Simulation summary

Formula & Symmetry & System & Theory & Remark & Result & observed \\
\hline
SnCu$_3$ & P6$_3$/mmc & substitutional Be on the Sn site, 1 out of 6 & DFT-HSE06 & doubtful: it includes the strain energy of another functional's geometry & substitution energy E$_{sub}$ 0.86 eV & - \\
Pt$_4$B & R-3m & - & DFT-r2SCAN & - & N(E) within ~0.2 eV of E$_F$ 0.598 states/eV per atom & - \\
CaMgBi & - & (100) film, about 9 Å thick (on the ordered crystal's own axes), with La for the outermost Ca & DFT-r2SCAN & - & E$_{vac}$ − E$_F$ 3.13 eV & - \\
GeBi$_4$Te$_7$ & P-3m1 & substitutional Ru on the Ge site, 1 out of 4 & DFT-HSE06 & doubtful: it includes the strain energy of another functional's geometry & substitution energy E$_{sub}$ 0.28 eV & - \\
ordered Cd$_{0.5}$Hg$_{0.5}$S & - & slab model of the (100) surface, around 10 Å thick, {110} surface in the parent cubic setting, substitutional Se on the outermost S sites & DFT-PBEsol & - & average nearest-neighbor distance ⟨d$_{NN}$⟩ 2.512 Å; thickness between the outermost atoms 8.993 Å; nearest-neighbour separation between a substitutional atom and the host film 2.551 Å & - \\
GaRhRuTa & I-4m2 & (100) surface, d$_{slab}$ = 10.3 Å & AM05 & - & N(E) within ~0.2 eV of E$_F$ 0.688 states/eV per atom & - \\
InRh$_2$U$_2$ & P4/mbm & - & DFT (LDA) & - & magnetic moment per atom 0.38 μB/atom & - \\
Ga$_2$Sc$_6$O & Fm-3m & neutral N at an interstitial site, 36-atom supercell, referenced to the pure elements & DFT-HSE06 & doubtful: it includes the strain energy of another functional's geometry & ΔE$_f$ -5.22 eV & - \\
orthorhombic dicobalt silicide & - & substitutional Mn on the Co site (site 1 of 2), 1 out of 16 & DFT-r2SCAN & - & a-axis lattice constant 4.863 Å; unit cell dimension b 3.753 Å; cell parameter along the c axis 6.968 Å; mean distance between the dopant and its 13 nearest neighbours 2.543 Å; relative change in mean atomic volume 1.442 % & - \\
BiCuS$_2$ & R-3m & (11-20) surface, d$_{slab}$ = 4.2 Å & DFT-HSE06 & - & calculated direct band gap 2.941 eV & bulk BiCuS2 (Pnma): band gap 1.65 eV \\
tetragonal dimagnesium titanate & - & substitutional Au on the Mg site (4-fold site), 1 out of 8 & DFT-PBEsol & - & substitution energy E$_{sub}$ 7.29 eV & - \\
PtCa$_2$P & Amm2 & (010) surface, d$_{slab}$ = 6.4 Å & DFT-PBEsol & - & N(E) within ~0.2 eV of E$_F$ 0.680 states/eV per atom & - \\
Ta$_2$S & P4/nmm & - & rVV10 & - & calculated bandgap energy 0.00 eV & - \\
Cu2ZnBr4 & P-42m & - & DFT-HSE06 & - & calculated widest gap in the density of states around E$_F$ 2.768 eV; calculated energy of the lowest unoccupied state relative to the highest occupied state 2.768 eV & - \\
Ni$_2$PdPtSi$_2$ & P4mm & - & vdW-DF2 & - & mean atomic volume 14.0 Å3/atom & - \\
TiNi3Ge2 & P63/mmc & - & DFT-PBEsol & - & N(E) within ~0.4 eV of E$_F$ 0.706 states/eV per atom & - \\
Al$_4$Zn$_4$Mg$_5$ & I4/m & (101) surface, d$_{slab}$ = 7.6 Å & PBEsol+D3(BJ) & - & calculated bandgap energy 0.00 eV & - \\
BaIn4Ga3 & P4/mmm & neutral Ga-on-In antisite, 32-atom cell, from the pure elements & PET-OMat-S (machine-learned potential) & - & ΔE$_f$ 0.01 eV & - \\
Sn$_2$CoMg$_6$ & P-62m & substitutional Al on the Mg site (13-fold site), 1 out of 18 & PET-OMat-S (machine-learned potential) & - & substitution energy E$_{sub}$ 0.21 eV & - \\
VZrHf$_2$N$_4$ & R3m & - & DFT-r2SCAN & - & N(E) within ~0.2 eV of E$_F$ 0.464 states/eV per atom & - \\
α-cristobalite beryllium difluoride & P4$_1$2$_1$2 & neutral F-site vacancy, supercell size: 48 atoms, chemical potential limit: Be-rich & DFT-HSE06 & - & ΔE$_f$ 2.18 eV & - \\
TiFeP & Pnma & (001) surface, 6.7 Å film & PBEsol+DMFT & - & largest local d moment surviving at long times in the paramagnet 1.212 Bohr magnetons; instantaneous d-shell moment (maximum over sites) 1.999 Bohr magnetons; QP mass enhancement 2.188 & - \\
wurtzite aluminium nitride & - & substitutional Ge on the N site, 1 out of 24 & AK13 & - & cell spin magnetic moment 0.996 Bohr magnetons; maximum spin magnetic moment on a single atom 0.341 Bohr magnetons & - \\
SnAuEr & P6$_3$mc & - & DFT-HSE06 & - & N(E) within ~0.2 eV of E$_F$ 0.117 states/eV per atom; spin polarisation in the vicinity of the Fermi level 35.78 %; maximum spin magnetic moment on a single atom 3.025 Bohr magnetons & - \\